First-principles data

Calculations on rhombohedral TiBaO₃ (at a pressure of 10 GPa) with DFT-PBEsol (remark: doubtful: two programs disagree under PBEsol) yield a lowest Γ-point phonon frequency excluding acoustic modes (imaginary reported as negative) of 71.34 1/cm.

Calculations on Al₃In₂As₃Sb₂ (space group Imm2) with PBEsol+SOC (remark: doubtful: it includes the strain energy of another functional's geometry) yield an E_form of -0.2 eV atom⁻¹.